Calculations on SrAgF4 (I41/a) with DFT-r2SCAN yield a max. atomic-sphere spin moment m_s of 0.57 μB.

With DFT-HSE06, we obtain for Cs3LuSb2O6 (P-3m1, No. 164) a calculated energy gap of 3.70 eV.

With DFT-r2SCAN, we obtain for Sc6AsO12 (R-3) a Sc 3d partial density of states at the Fermi level per eV per Sc atom of 0.052, an As 4s partial density of states at the Fermi level per eV per As atom of 0.002, an As 4p partial density of states at the Fermi level per eV per As atom of 0.003 and an O 2p partial density of states at the Fermi level per eV per O atom of 0.60.

With DFT-r2SCAN, we obtain for the 193Ir Mössbauer spectrum of CaYIrPd (F-43m, No. 216) an isomeric shift of iridium referred to Ir metal of 1.99 mm/s and a quadrupole splitting ΔE_Q of Ir of 0.00 mm/s.

Calculations on PtCrGeO6 (P42nm) with DFT-r2SCAN yield an average partial charge on platinum by Bader partitioning of 1.78 e, an average partial charge on chromium by Bader partitioning of 2.07 e, an average partial charge on germanium by Bader partitioning of 2.57 e and an average partial charge on oxygen by Bader partitioning of -1.07 e.

With DFT-r2SCAN, we obtain for K3Sc2AlSe6 (C2/m) a r²SCAN bandgap excluding SOC of 1.70 eV.

With DFT-r2SCAN, we obtain for Ni2HfSn (P6_3/mmc, No. 194) a number of 3d electrons per nickel atom in filled states of 8.9, a normalized first moment of the occupied Ni 3d projected density of states about E_F of -2.22 eV, a number of 5d electrons per hafnium atom in filled states of 3.1, a normalized first moment of the occupied Hf 5d projected density of states about E_F of -2.72 eV, a number of 5s electrons per tin atom in filled states of 1.3 and a normalized first moment of the occupied Sn 5s projected density of states about E_F of -8.69 eV.

Calculations on Sr2CaCl6 (P42/mnm) with r2SCAN+rVV10 yield a Ca–Cl nearest-neighbor distance of 2.74 angstrom and a Sr–Cl nearest-neighbor distance of 2.86 angstrom.

Calculations on Gd5Ge3O (P6_3/mcm, No. 193) with DFT-r2SCAN yield a μ_0M_s of 2.10 T and a DOS spin polarization at E_F of 90 %.

With DFT-r2SCAN, we obtain for Co2ZrSn (P6_3/mmc, No. 194) a DOS at E_F with SOC of 0.48 per eV per atom.

With DFT-r2SCAN, we obtain for CsMgPuF6 (Imma) an unsigned on-site spin magnetic moment (Pu, w/ SOC) of 4.26 μB and a spin contribution to the total magnetic moment with SOC of 4.86 μB per formula unit.

With DFT-r2SCAN, we obtain for Mg5PtAu6 (Immm) an Im ε_inter at ħω = 3 eV of 6.4 and an Im ε_inter at ħω = 5 eV of 4.0.

With DFT-r2SCAN, we obtain for Ba3Ag2In (Cmmm) a R at λ = 450 nm of 50 %, a R at λ = 550 nm of 37 %, a R at λ = 633 nm of 41 % and a R at λ = 650 nm of 43 %.

With DFT-r2SCAN, we obtain for Na2Li2ZnTeO6 (C2, No. 5) a hull distance of 0.0 meV/atom, an E_coh of 3.96 eV/atom, a crystallographic density D_x of 4.60 g/cc and an energy of formation including the spin-orbit interaction of -1.779 eV/atom.

With DFT-r2SCAN, we obtain for Sc3Pd12Bi (P4/mmm, No. 123) a ħω_p (intraband, unscreened) of 3.16 eV, a smallest principal Drude plasma energy ħω_p of 2.66 eV, a lowest volume plasmon energy E_p of 9.10 eV, a fraction of incident sunlight absorbed by an opaque specimen of 43 %, a luminous transmittance of a 10 nm thick film of 13 % and a spectral extent of optical hyperbolicity of 0.00 eV.

Calculations on LaYAc2O6 (P21/c) with DFT-r2SCAN yield an Y–O nearest-neighbor distance of 2.25 angstrom, a La–O nearest-neighbor distance of 2.39 angstrom and an Ac–O nearest-neighbor distance of 2.47 angstrom.